First-principles data

## Mo(C<sub>6</sub>H<sub>6</sub>)* decomposition to Mo* + C<sub>6</sub>H<sub>6</sub>* on Mo(110) in the presence of 10.7 preadsorbed O per nm², in-plane cell area 1.12 nm²
r2SCAN+rVV10//rev-vdW-DF2 results
remark: this method puts whole depositions too far uphill; the layer rearranges into a higher form than its reference, and a lower one may exist; the layer has a lower arrangement that the search missed
reaction energy with each species adsorbed separately: 0.88 eV

## the reaction Ru(tmm)(CO)3* + O* → Ru(CH2C(CH)CH2)(CO)3* + OH* on Ru(10-15), tmm: trimethylenemethane
r2SCAN+rVV10//rev-vdW-DF2 results
remark: this method puts whole depositions too far uphill
reaction energy with each species adsorbed separately: -0.26 eV